DFT results

Compound	Space group	Method	Result
tetragonal ZrV2Ga4	I4/mmm, No. 139	r2SCAN meta-GGA	average Bader volume of Zr 15.2 Å³; average Bader volume of V 11.9 Å³; average Bader volume of Ga 17.4 Å³
orthorhombic Cs2InNpBr6	Pmmn, No. 59	r2SCAN+U	cell volume per atom 45 A^3/atom
monoclinic RbLuAs2S7	C2, No. 5	r2SCAN+rVV10	barycentre of the filled part of the As 4s band referenced to the valence band edge Ev -12.77 eV; per-atom electron population of the occupied As(4p) states 2.7; per-atom electron population of the occupied S(3p) states 4.6; barycentre of the filled part of the S 3p band referenced to the valence band edge Ev -1.86 eV
orthorhombic Sr3CrN4	Pbca, No. 61	r2SCAN meta-GGA	enthalpy of formation -1.1 eV atom⁻¹
tetragonal Y2CoNi3P4	P-4m2, No. 115	r2SCAN meta-GGA	net magnetic moment μ 0.1 Bohr magnetons per atom
monoclinic Li4PdZrO6	C2, No. 5	HSE06 hybrid DFT	computed energy band gap 3.5 eV
monoclinic ordered CaGa1.5Al0.5	Cm, No. 8	r2SCAN meta-GGA	spectral reflectance R(λ) at 450 nm 63 %; spectral reflectance R(λ) at 550 nm 58 %; spectral reflectance R(λ) at 633 nm 55 %; spectral reflectance R(λ) at 650 nm 55 %
rhombohedral Sc2VMoO6	R3, No. 146	r2SCAN+U shifted to the HSE06 gap	real part of the refractive index at 589 nm with the electric field perpendicular to c 2.30; refractive index nc at 589 nm 2.25
Y2Pt3ZnSi4	P-4m2	r2SCAN meta-GGA	Fermi-level DOS including spin-orbit effects 0.28 per eV per atom; binding energy per atom relative to free atoms (SOC included) 5.40 eV atom⁻¹
rhombohedral ScZr4S8	R-3m, No. 166	r2SCAN meta-GGA	DOS at EF 0.34 per eV per atom
rhombohedral MnIrS3	R-3, No. 148	r2SCAN meta-GGA	DOS at EF 0.30 per eV per atom
AsSeS	C2/m	r2SCAN+rVV10	me* 0.38 m0